DD-PBE0 on HSE06 geometries gives F on O's site next to Y on Al's site in alpha-Al2O3 [R-3c] (charge 0, spin 1/2, about C1 symmetry, nucleus: F with 2 Al at 1.72 to 1.86 Å and 1 Y at 2.12 Å, part of the defect, 2.12 Å from the atom with the most spin) (remark: this charge is never the stable one) an a_iso(¹⁹F) of 562 MHz, an anisotropic hf coupling A_aniso of ¹⁹F (A∥ = A_iso + 2A_aniso) of 82.6 MHz and a spin density integrated over the atom's Voronoi cell of 0.115 electrons.